Calculated properties

According to HSE06, Ta2PtPd4 in C2/m (remark: doubtful: it includes the strain energy of another functional's geometry) has a heat of formation of -0.6 eV atom⁻¹.
At the SevenNet-l3i5 (machine-learned potential) level, SbP5 in P2_1/m shows a heat of formation of 0.0 eV atom⁻¹.
At the MACE-MPA-0 (machine-learned potential) level, SrPb2Te2Se in C2/m shows a heat of formation of -0.9 eV atom⁻¹.
According to rev-vdW-DF2, Ba2MgZnGe2 in C2/m (remark: doubtful: it includes the strain energy of another functional's geometry) has a heat of formation of -0.5 eV atom⁻¹.
At the HSE06 level, Mg4Mn3CdS4Te4 in Cm shows a heat of formation of -1.1 eV atom⁻¹.
At the HSE06 level, Ba2TiRuO6 in Fm-3m shows a heat of formation of -2.5 eV atom⁻¹.
At the WC level, MgNiSi in P4/nmm shows a heat of formation of -0.4 eV atom⁻¹.
According to r2SCAN+D3(BJ)-ATM+SOC, a sheet of YSI in Pmmn (1 layer) (remark: doubtful: it includes the strain energy of another functional's geometry) has a heat of formation of -2.2 eV atom⁻¹.
At the HSE06 level, VAl12 in Im-3 (remark: doubtful: it includes the strain energy of another functional's geometry) shows a heat of formation of -0.1 eV atom⁻¹.
At the HSE06 level, SnGe3C6 in R3m (remark: doubtful: it includes the strain energy of another functional's geometry) shows a heat of formation of 1.1 eV atom⁻¹.
According to r2SCAN+SOC, Ta4AuC2As in P-6m2 (remark: doubtful: it includes the strain energy of another functional's geometry) has a heat of formation of -0.6 eV atom⁻¹.
At the MACE-MPA-0+D3(BJ) (machine-learned potential) level, MgPbBr4 in P2/m shows a heat of formation of -1.5 eV atom⁻¹.
At the WC level, Rb4CaCdSn2 in C2/m (remark: doubtful: it includes the strain energy of another functional's geometry) shows a heat of formation of -0.2 eV atom⁻¹.
At the HSE06 level, HfTiNi in Pnma (remark: doubtful: it includes the strain energy of another functional's geometry) shows a heat of formation of -0.3 eV atom⁻¹.
At the r2SCAN+SOC level, LiTlZnSe2 in C2/m (remark: doubtful: it includes the strain energy of another functional's geometry) shows a heat of formation of -0.8 eV atom⁻¹.
At the r2SCAN+SOC level, Ba2InTe4 in P21/m shows a heat of formation of -1.4 eV atom⁻¹.
At the PBEsol level, La2Al2SiGeO10 in C2 shows a heat of formation of -3.0 eV atom⁻¹.
According to PBEsol, Y3ScGa2Se6 in Cm has a heat of formation of -1.3 eV atom⁻¹.
At the r2SCAN+D3(BJ) level, a 2D form of LiScI4 in C2/m (1L) shows a heat of formation of -1.6 eV atom⁻¹.
According to LDA, Ba2Au4ZnGe3 in P-4m2 (remark: doubtful: it includes the strain energy of another functional's geometry) has a heat of formation of -0.5 eV atom⁻¹.
According to HSE06, Hf6B3N2 in C2/m (remark: doubtful: it includes the strain energy of another functional's geometry) has a heat of formation of -1.1 eV atom⁻¹.
According to PBEsol, AgInSn in P2/m has a heat of formation of 0.0 eV atom⁻¹.
At the SevenNet-l3i5 (machine-learned potential) level, CaTlSbCl6 in P312 shows a heat of formation of -1.5 eV atom⁻¹.
At the r²SCAN level, MnRh3Pt in P21/m (remark: not the ground state) shows a heat of formation of -0.2 eV atom⁻¹.